DFT results

r2SCAN run on Cd2O3Zn (Imm2), antimony replacing cadmium (Sb_Cd), substituted fraction x = 1/10 finished: lattice constant a = 3.409 Å, lattice constant b = 10.47 Å, lattice constant c = 4.934 Å, mean distance from the doped site to its 4 nearest neighbours = 2.103 Å, change in volume per atom = 0.307 %
SCAN+rVV10 run on CGeSi (I-4m2), gallium replacing silicon (Ga_Si), substituted fraction x = 1/10 finished: density of states within about 0.4 eV of the Fermi level = 0.103 states/eV per atom
PBEsol+DMFT run on BaVSn2F8 (P-1) finished: largest lasting moment of a d shell in the paramagnet = 2.970 μB, largest instantaneous moment of a d shell = 3.005 μB
PBEsol+SOC run on delafossite AgInO2, rhenium replacing indium (Re_In), substituted fraction x = 1/7 (remark: doubtful: the moment doesn't fit the electron count, so bands are partly filled on this k-mesh) finished: net spin moment of the cell = 2.887 μB, largest spin moment on one atom = 2.157 μB, largest orbital moment on one atom, in size = 0.104 μB
PBEsol run on F2IO2Rb(100) slab (Pca21), t_film = 4.2 Å finished: surface energy = 0.2 J/m2
HSE06 run on Ir3Y2Zn (R-3m), neutral iridium monovacancy (V_Ir), 24-atom supercell, elemental reference states (remark: doubtful: it includes the strain energy of another functional's geometry) finished: defect formation energy = 2.3 eV
TM run on I2PdTe (P21/m), sheet, layer count 1 finished: electron affinity = 5.3 eV
HSE12s run on C3Ta2Y2(001) slab (C2/m), t_film = 5.4 Å finished: work function = 3.9 eV
HSE06 run on BiBrSe, sulfur replacing selenium (S_Se) in a sheet, substituted fraction x = 1/12 (remark: doubtful) finished: electron affinity = 4.5 eV
r²SCAN+D3(BJ) run on Hf3NbS8 (P-3m1), neutral interstitial niobium (Nb_i), 36-atom supercell, elemental reference states (remark: doubtful: the cells may differ in a second way, such as a distortion that only some of them made, so their differences needn't come from the stated change) finished: defect formation energy = -1.7 eV
PBEsol run on Cd2HgS3(010) slab (Cmc21), t_film = 10.8 Å finished: ionization energy = 5.8 eV
PET-MAD-S 1.6 (machine-learned potential) run on AsGa3PSb (Pmn21), lead replacing gallium (Pb_Ga) (next to 1 As, 2 P and 1 Sb), substituted fraction x = 1/12 finished: substitution energy = 1.5 eV